We ran r²SCAN+rVV10 on triclinic Hg8Cd7CrTe8S8 (space group P1) and found that its ΔHf is -0.36 eV atom⁻¹.

When orthorhombic Nb5Si4 (space group Pnma) is calculated with r2SCAN, the shear modulus μ is 95 GPa and the E-modulus is 246 GPa.

We ran r²SCAN+rVV10 on CrSe2 (space group P-3m1) and found that its largest atom-resolved magnetic moment is 2.65 Bohr magnetons, its magnetic polarization J is 0.44 T, its absolute spin polarisation at the Fermi level is 53 % and its magnetic energy difference ΔE = E_other − EFM (lowest-energy other order) is 10 meV per magnetic atom.

When chalcopyrite ZnGeSb2 (space group I-42d) is calculated with HSE06+D3, the computed minimum direct band gap is 0.79 eV, the computed band gap with SOC is 0.50 eV, the theoretical density is 5.81 g cm⁻³ and the signed distance to the hull of all other phases (positive above) is 35 meV per atom.

We ran r2SCAN on orthorhombic barium orthogermanate (Ba2GeO4) (space group Pnma) and found that its theoretical density is 5.76 g cm⁻³, its signed distance to the hull of all other phases (positive above) is -62 meV per atom and its cohesive energy of the solid is 5.48 eV atom⁻¹. Experiment gives it a density of 5.71 g/cm³ (orthorhombic).

We ran r2SCAN on the (101) surface of CaS3 (space group P-421m) and found that its ionization energy is 5.01 eV.

When tetragonal CsCuMgS2 (space group I-4m2) is calculated with HSE06, the computed minimum direct band gap is 3.08 eV, the theoretical density is 3.94 g cm⁻³ and the signed distance to the hull of all other phases (positive above) is 7 meV per atom.

When orthorhombic yttrium borate (YBO3) (space group Pnma) is calculated with r²SCAN+rVV10, the ΔHf is -3.37 eV atom⁻¹.

We ran r2SCAN on interstitial S in Mg17GaAl11 (space group Cm) and found that its S binding energy (one added atom) is 0.50 eV, its volume occupied by a single inserted S atom is 28.9 Å³ and its change in total magnetization of the cell upon insertion of one S atom is 0.00 Bohr magnetons.

We ran r2SCAN on ZrNi5B2 (space group P21/m) and found that its ΔHf is -0.38 eV atom⁻¹.

When orthorhombic Ba6Ir (space group Pnma) is calculated with r2SCAN, the elongation of the equilibrium crystal shape is 1.01, the degree of flatness of the equilibrium particle shape is 1.026, the proportion of the equilibrium particle surface occupied by the dominant facet type is 29 %, the mean specific surface energy of the Wulff polyhedron is 0.29 J/m2, the 5 nm particle formation energy is -0.058 eV atom⁻¹ and the sphericity of the Wulff shape is 0.94.

When trigonal TbRh3Sn2 (space group P-3m1) is calculated with PBEsol, the shear modulus μ is 35 GPa and the E-modulus is 97 GPa.

We ran r²SCAN+rVV10 on LuMoO4 (space group C2/c) and found that its K0 is 180 GPa.

We ran the study of adsorption in BEEF-vdW (on RPBE's structures) on the (0001) surface of ScHf2N3 (space group P-3m1) and found that its σ_BEEF-vdW(ΔE_ads(H)) is 0.12 eV.

When the trigonal Mn4Ta2O9 (10-12) surface (space group P-3c1) is calculated with r²SCAN+U, the surface energy γ is 0.94 J/m2.

We ran r²SCAN+rVV10 on Hg11Tl (space group P6/mmm) and found that its ΔHf is -0.01 eV atom⁻¹.

We ran r2SCAN on triclinic PdSi29N40 (space group P1) and found that its cell volume per atom is 10.5 Å3/atom.

When monoclinic CuGe2As3 (space group Cc) is calculated with r2SCAN, the shear modulus μ is 43 GPa and the E-modulus is 107 GPa.

When AgRhS2 (space group P21/m) is calculated with r2SCAN, the shear modulus μ is 25 GPa and the E-modulus is 70 GPa.

We ran r2SCAN on monoclinic LaHf4N6 (space group C2/m) and found that its K0 is 181 GPa.

When Mg3NiO4 (space group Pm-3m) is calculated with r²SCANh, the computed minimum direct band gap is 4.71 eV, the theoretical density is 4.45 g cm⁻³ and the signed distance to the hull of all other phases (positive above) is -7 meV per atom.

We ran r2SCAN on tetragonal Zr2Ni2Ag (space group P4/mbm) and found that its theoretical density is 8.22 g cm⁻³, its signed distance to the hull of all other phases (positive above) is 7 meV per atom, its cohesive energy of the solid is 5.07 eV atom⁻¹ and its N(EF) is 0.69 per eV per atom.

When the (0001) surface of Cs3Fe2F9 (space group P63/mmc) is calculated with the study of adsorption in HSE06 (starting from r²SCAN's structures), the E_ads of CO (HSE06) is -0.08 eV.

We ran HSE06 on Cu3VTe2Se2 (space group Cmm2) and found that its computed minimum direct band gap is 1.54 eV.

When Bi8Ir7SiO32 (space group P1) is calculated with r²SCANh, the ΔHf is -1.06 eV atom⁻¹.

When rhombohedral La3Pt2 (space group R-3) is calculated with r2SCAN, the shear modulus μ is 12 GPa and the E-modulus is 35 GPa.

When Ga2GeTe2 (space group P3m1) is calculated with G₀W₀@r²SCAN (with r²SCAN's spin-orbit coupling added), the computed smallest direct gap from G0W0 with spin-orbit coupling is 1.02 eV and the computed G0W0+SOC direct–fundamental gap difference is 0.00 eV.

We ran HSE06 on scheelite-type silver perrhenate and found that its magnetic moment is 0.00 μB per atom.

When the (021) surface of Ti5Si4 (space group Pnma) is calculated with PBEsol, the E_vac − EF is 4.13 eV.

When orthorhombic SrAl2SiO3N2 (space group P2_12_12_1) is calculated with DD-r²SCANH with spin-orbit coupling, the lowest direct band-to-band transition energy minus band gap in DD-r2SCANH is 0.00 eV.

When tetragonal Hf4PdAu (space group P4/mmm) is calculated with r2SCAN, the theoretical density is 14.23 g cm⁻³, the cohesive energy of the solid is 5.98 eV atom⁻¹ and the N(EF) is 0.626 per eV per atom.

When tetragonal Sr16TiSn15O48 (space group I4/m) is calculated with HSE06, the ΔHf is -2.33 eV atom⁻¹.